Computed values

r²SCAN run on Al1 Na1 Se4 Zn2 (space group Ama2) (remark: doubtful: it includes the strain energy of another functional's geometry) finished: energy per atom referenced to the I-42m atomic arrangement = 57.06 meV per atom
SOGGA11 run on Ir1 Mo1 Ru5 W1 (space group Amm2) finished: calculated energy band gap = 0.0 eV
HSE run on Bi1 Pd6 Ti1 (space group P4/mmm) finished: calculated energy band gap = 0.0 eV
PET-OMat-S (machine-learned potential) run on Ag1 Co1 Nb5 V1 (space group Pmm2) (remark: without LO-TO splitting) finished: highest-frequency Γ mode without LO–TO splitting = 282 cm⁻¹